Within DFT (PBEsol), a neutral hydrogen interstitial defect in tetragonal Ca₆AuAg (space group I4/mmm) (simulation box of 32 atoms) (remark: doubtful: it relaxed to a cell whose proportions differ from the given one's by over 8%) is found to have a DOS near EF (about ±0.4 eV) of 0.862 states/eV per atom.

the tetragonal KLaNb₂O₆(100) surface (space group I4̄2m) (t_film = 11.3 Å) was studied in r2SCAN meta-GGA, where its DOS near EF (about ±0.2 eV) equals 0.357 states/eV per atom.

Within HSE06 hybrid DFT, the tetragonal GdAg₂(001) surface (space group I4/mmm) (t_film = 13.9 Å) (remark: doubtful: it includes the strain energy of another functional's geometry) is found to have an E_surf of 1.11 J/m2.

Within HSE06 hybrid DFT, a tungsten dopant on a zirconium site in tetragonal Zr₂AgSe₄ (space group I4₁/amd) (1 out of 8) (remark: doubtful: the average over energy may be far from the value at the Fermi level itself, and can even change the other way) is found to have a DOS near EF (about ±0.4 eV) of 0.078 states/eV per atom.

Within r2SCAN+D3(BJ), monoclinic MgY₂HfO₆ (space group P2₁/c) is found to have an atomic volume of 12.0 A^3/atom.

Within r2SCAN meta-GGA, YGeS (space group I4/mmm) is found to have a unit cell dimension a of 3.773 Å and a cell parameter along the c axis of 17.67 Å.

the tetragonal SrScAs(100) surface (space group P4/nmm) (t_film = 10.6 Å) was studied in r2SCAN meta-GGA, where its DOS near EF (about ±0.2 eV) equals 0.756 states/eV per atom.

Within PET-MAD-S 1.6 (machine-learned potential), trigonal Ag₄Zn₄InGa₃ (space group P3m1) is found to have a Hill-averaged shear modulus GH of 11.44 GPa, a Hill Young's modulus EH of 32.62 GPa, a stiffness matrix element C11 of 81.14 GPa, a stiffness matrix element C12 of 67.20 GPa, a stiffness matrix element C13 of 62.42 GPa and a stiffness matrix element C33 of 120.5 GPa.

Within rVV10, a nanosheet of tetragonal Ta₂S (space group P4/nmm) (1 monolayer) is found to have a work function of 3.96 eV.

A neutral helium interstitial defect in triclinic KH₄MnO₂Cl₃ (space group P1̄) (simulation box of 44 atoms) was studied in r2SCAN0, where its calculated largest gap near EF equals 6.298 eV, its calculated HOMO-LUMO gap equals 6.298 eV, its total spin magnetic moment of the cell equals 20 μB and its largest atomic spin magnetic moment equals 4.620 μB.

Within DFT (PBEsol), the (100) surface of Ga5PSb4 (space group Imm2) (6.3 Å film) is found to have an IP of 4.79 eV.

Within r2SCAN0, orthorhombic LaBiIn₂O₆ (space group Pmn2₁) (remark: doubtful: it includes the strain energy of another functional's geometry) is found to have an excess enthalpy over a mechanical mixture of Pnma BiInO₃ and Pnma LaInO₃ of 6.803 meV per atom.